Calculated properties

Within PBEsol on rescaled r2SCAN geometries, an added oxygen atom in amorphous Ti₃₅Al₁₅N₅₀ (mean over cells, most stable site half filled in equilibrium with ideal triplet O2 gas) (remark: not checked against measurements; a most stable site has a host atom moved to another place, and a lower one may have been missed; a learned potential made the glass) is found to have a base-10 logarithm of the gas pressure in bar at 25 °C of -158.1, a base-10 logarithm of the gas pressure in bar at 100 °C of -124.4 and a base-10 logarithm of the gas pressure in bar at 400 °C of -64.8. Within RPBE on rescaled r2SCAN geometries, an added sulfur atom in amorphous TiSi (mean over cells, most stable site half filled in equilibrium with ideal triplet S2 gas) (remark: not checked against measurements; a site's energy may be too low, if the glass itself settled; a most stable site has a host atom moved to another place, and a lower one may have been missed; a learned potential made the glass) is found to have a base-10 logarithm of the gas pressure in bar at 25 °C of -49.1, a base-10 logarithm of the gas pressure in bar at 100 °C of -37.2 and a base-10 logarithm of the gas pressure in bar at 400 °C of -16.3.